| crystal | space group | method | result |
|---|---|---|---|
| NaSr3Be3B3O9F4 | R3m | DFT-r2SCAN | one-dimensional r.m.s. amplitude of vibration of sodium atoms at 298 K 0.140 Å; one-dimensional r.m.s. amplitude of vibration of strontium atoms at 298 K 0.096 Å; one-dimensional r.m.s. amplitude of vibration of beryllium atoms at 298 K 0.087 Å; one-dimensional r.m.s. amplitude of vibration of boron atoms at 298 K 0.087 Å; one-dimensional r.m.s. amplitude of vibration of oxygen atoms at 298 K 0.107 Å; one-dimensional r.m.s. amplitude of vibration of fluorine atoms at 298 K 0.105 Å |
| Cu2CdSiSe2S2 | Fmm2 | DFT-r2SCAN | one-dimensional r.m.s. amplitude of vibration of copper atoms at 298 K 0.132 Å; one-dimensional r.m.s. amplitude of vibration of cadmium atoms at 298 K 0.126 Å; one-dimensional r.m.s. amplitude of vibration of silicon atoms at 298 K 0.088 Å; one-dimensional r.m.s. amplitude of vibration of selenium atoms at 298 K 0.099 Å; one-dimensional r.m.s. amplitude of vibration of sulfur atoms at 298 K 0.098 Å |
| TiP2Se6 | R3 | r2SCAN+rVV10 | one-dimensional r.m.s. amplitude of vibration of titanium atoms at 298 K 0.105 Å; one-dimensional r.m.s. amplitude of vibration of phosphorus atoms at 298 K 0.102 Å; one-dimensional r.m.s. amplitude of vibration of selenium atoms at 298 K 0.116 Å |
| RuOF3 | P212121 | DFT-r2SCAN | one-dimensional r.m.s. amplitude of vibration of ruthenium atoms at 298 K 0.070 Å; one-dimensional r.m.s. amplitude of vibration of oxygen atoms at 298 K 0.094 Å; one-dimensional r.m.s. amplitude of vibration of fluorine atoms at 298 K 0.109 Å |
| NdP3O9 | C222_1 | DFT-r2SCAN | one-dimensional r.m.s. amplitude of vibration of neodymium atoms at 298 K 0.074 Å; one-dimensional r.m.s. amplitude of vibration of phosphorus atoms at 298 K 0.085 Å; one-dimensional r.m.s. amplitude of vibration of oxygen atoms at 298 K 0.124 Å |
| BaSi7P10 | P1 | DFT-r2SCAN | one-dimensional r.m.s. amplitude of vibration of barium atoms at 298 K 0.120 Å; one-dimensional r.m.s. amplitude of vibration of silicon atoms at 298 K 0.081 Å; one-dimensional r.m.s. amplitude of vibration of phosphorus atoms at 298 K 0.085 Å |
| Cu2BiNaF8 | I422 | DFT-r2SCAN | one-dimensional r.m.s. amplitude of vibration of sodium atoms at 298 K 0.121 Å; one-dimensional r.m.s. amplitude of vibration of bismuth atoms at 298 K 0.085 Å; one-dimensional r.m.s. amplitude of vibration of copper atoms at 298 K 0.099 Å; one-dimensional r.m.s. amplitude of vibration of fluorine atoms at 298 K 0.129 Å |
| GaInSiF6 | P3m1 | DFT-r2SCAN | one-dimensional r.m.s. amplitude of vibration of indium atoms at 298 K 0.264 Å; one-dimensional r.m.s. amplitude of vibration of gallium atoms at 298 K 0.257 Å; one-dimensional r.m.s. amplitude of vibration of silicon atoms at 298 K 0.176 Å; one-dimensional r.m.s. amplitude of vibration of fluorine atoms at 298 K 0.227 Å |
| MnZn4S5 | P3m1 | DFT-r2SCAN | one-dimensional r.m.s. amplitude of vibration of zinc atoms at 298 K 0.104 Å; one-dimensional r.m.s. amplitude of vibration of manganese atoms at 298 K 0.113 Å; one-dimensional r.m.s. amplitude of vibration of sulfur atoms at 298 K 0.095 Å |
| Zn2SiO4 | I-42d | DFT-r2SCAN | one-dimensional r.m.s. amplitude of vibration of zinc atoms at 298 K 0.084 Å; one-dimensional r.m.s. amplitude of vibration of silicon atoms at 298 K 0.068 Å; one-dimensional r.m.s. amplitude of vibration of oxygen atoms at 298 K 0.085 Å |
| MgSnSb2 | I-42d | r2SCAN+rVV10 | one-dimensional r.m.s. amplitude of vibration of magnesium atoms at 298 K 0.143 Å; one-dimensional r.m.s. amplitude of vibration of tin atoms at 298 K 0.123 Å; one-dimensional r.m.s. amplitude of vibration of antimony atoms at 298 K 0.125 Å |
| CoN | F-43m | DFT-r2SCAN | one-dimensional r.m.s. amplitude of vibration of cobalt atoms at 298 K 0.078 Å; one-dimensional r.m.s. amplitude of vibration of nitrogen atoms at 298 K 0.083 Å |
| Ag2BaF8 | I-4 | DFT-r2SCAN | one-dimensional r.m.s. amplitude of vibration of silver atoms at 298 K 0.145 Å; one-dimensional r.m.s. amplitude of vibration of barium atoms at 298 K 0.138 Å; one-dimensional r.m.s. amplitude of vibration of fluorine atoms at 298 K 0.188 Å |
| MgZnTe2 | Pmn21 | r2SCAN+rVV10 | one-dimensional r.m.s. amplitude of vibration of magnesium atoms at 298 K 0.137 Å; one-dimensional r.m.s. amplitude of vibration of zinc atoms at 298 K 0.132 Å; one-dimensional r.m.s. amplitude of vibration of tellurium atoms at 298 K 0.119 Å |
| Mg2CdTe3 | Cc | r2SCAN+rVV10 | one-dimensional r.m.s. amplitude of vibration of magnesium atoms at 298 K 0.143 Å; one-dimensional r.m.s. amplitude of vibration of cadmium atoms at 298 K 0.152 Å; one-dimensional r.m.s. amplitude of vibration of tellurium atoms at 298 K 0.131 Å |
| AgCrP2Se6 | C2 | r2SCAN+rVV10 | one-dimensional r.m.s. amplitude of vibration of silver atoms at 298 K 0.187 Å; one-dimensional r.m.s. amplitude of vibration of chromium atoms at 298 K 0.098 Å; one-dimensional r.m.s. amplitude of vibration of phosphorus atoms at 298 K 0.097 Å; one-dimensional r.m.s. amplitude of vibration of selenium atoms at 298 K 0.110 Å |